First-principles data

Calculations on Y3UBi4 (No. 221) with HSE yield a computed band gap of 0.00 eV. With mBEEF, we obtain for Ga4N3As (No. 6) a density of states N(E) averaged over approximately EF ± 0.4 eV of 0.042 states/eV per atom. With r²SCAN, we obtain for a neutral vacant O site in Ba4GaO (No. 31) (relative to the pure elements, supercell of 24 atoms) an E_f of 5.42 eV. Calculations on the TaW2Mo8 (110) surface (No. 12) (film thickness 12.4 Å) with r2SCAN+SOC (remark: doubtful: it includes the strain energy of another functional's geometry) yield a surface energy σ of 3.42 J/m^2. With GGA-PBEsol, we obtain for a neutral He interstitial in Zn3Ga3Al (No. 148) (28 atoms/cell) a density of states N(E) averaged over approximately EF ± 0.4 eV of 0.289 states/eV per atom. Calculations on the CaPdSeO6 (11-20) surface (No. 149) (film thickness 10.0 Å) with r²SCAN yield an electron affinity (EA) of 5.91 eV. With HSE, we obtain for the Ti6Ir5 (010) surface (No. 65) (film thickness 12.7 Å) a density of states N(E) averaged over approximately EF ± 0.2 eV of 0.455 states/eV per atom. With HSEsol, we obtain for the (11-20) surface of SrCaSi4 (P-3m1) (3.9 Å film) a computed band gap of 0.33 eV. Calculations on a Ga substitutional on Ti in ZrTiSe3Te (No. 156) (1 out of 4) with r2SCAN+D3(BJ) yield a substitutional energy of 2.65 eV. With DFT-LDA, we obtain for V6MoFe (No. 200) a density of states N(E) averaged over approximately EF ± 0.4 eV of 1.140 states/eV per atom. With AM05, we obtain for a neutral vacant Bi site in La4BiAs2Te (No. 10) (relative to the pure elements, supercell of 32 atoms) (remark: doubtful: it includes the strain energy of another functional's geometry) an E_f of 2.85 eV. Calculations on Sc2InAl3N6 (No. 25) with OFR2 yield a computed largest gap near EF of 1.469 eV and a computed ε(lowest unoccupied) − ε(highest occupied) of 1.469 eV. Calculations on a Bi substitutional on Zr (6-fold site) in Zr3AlC2 MAX phase (No. 194) (1 out of 18) with r2SCAN+SOC yield a density of states N(E) averaged over approximately EF ± 0.4 eV of 0.296 states/eV per atom. With PBEsol+D3(BJ), we obtain for the Ba4Bi2O (100) surface (No. 107) (film thickness 5.2 Å) (remark: doubtful: the cells may differ in a second way, such as a distortion that only some of them made, so their differences needn't come from the stated change) a computed direct band gap of 1.259 eV. Calculations on ordered CsI0.5Br1.5 (No. 8) with GGA-PBEsol yield a one-third of the trace of the high-frequency dielectric tensor of 3.586 and a static refractive index n(0) averaged over directions of 1.894. Calculations on the BaMg2As2 (100) surface (No. 139) (film thickness 8.6 Å) with HSE yield a computed direct band gap of 1.030 eV.